Simulation summary

| Crystal | System | Functional | Remark | Result |
|---|---|---|---|---|
| α-cristobalite SiO2(101) with 4.9 single silanols per nm² | band of the O-H stretch of OH bonded to Hf and Si (one mode per cell) at the reacting site before the step Hf-O-H* + SiH(NMe2)3 → Hf-O-SiH(NMe2)2* + HNMe2 (earlier: HfCl4 binds at O-H and loses Cl as HCl, then H2O replaces the grafted group's Cl with OH, releasing HCl (three times)), 1.6 nm² cell | r²SCAN+rVV10 | - | average interatomic distance in the bonds that stretch 0.969 angstrom; axial component of the bond's Cartesian interatomic force constant 46.2 eV/Å² |
| the reaction Ru(Me-amd)2(CO)2* → Ru(CH3NC(CH3)NCH2)(Me-amd)(CO)2* + H* on Ru(0001) precovered with 5.7 NH per nm² | 1.59 nm² cell, Me-amd: N,N'-dimethylacetamidinate | harmonic transition-state theory on optB88-vdW//rev-vdW-DF2 | the same calculation in rev-vdW-DF2 missed its lab check on clean surfaces' barriers; may be too fast, as any rise to the separated fragments isn't counted | log10 k_fwd (s⁻¹) at 200 °C 8.6; log10 k_fwd (s⁻¹) at 300 °C 9.4; log10 k_fwd (s⁻¹) at 400 °C 10.0; common logarithm of the reaction probability per surface collision from the gas phase at 300 °C, layer blocking not included 0.0 |
| HfO2 (amorphous, surface OH: 6.7 nm⁻²) | band of the bend of OH bonded to two Hf (the 5th highest in wavenumber of 6 such; one mode per cell), 1.2 nm² per periodic cell | rev-vdW-DF2 | such values missed their lab check in r2SCAN+rVV10; one small patch, and a learned potential made the glass | harmonic frequency 646 1/cm |
| amorphous In-Ga-Zn oxide (In:Ga:Zn = 2:1:2) | O atom (bonded to 3 In and 1 Ga; 3.29 Å from the defect) at an O vacancy (charge 0; the missing O was bonded to 2 In and 1 Ga; nearest metals In at 1.5 Å, In at 2.0 Å, Ga at 2.1 Å, Ga at 3.2 Å and Zn at 3.4 Å) | LAK on r²SCAN geometries | such values missed their lab check; a learned potential made the glass | oxygen-17 quadrupolar coupling C_Q 3.00 MHz |